Computed values

At the DFT-PBEsol level, Cu2SbBr in R-3m, No. 166 shows an electronic density of states near the Fermi level (within about 0.2 eV) of 0.342 states/eV per atom and a Fermi-surface average of vF of 6.914 10⁵ m/s.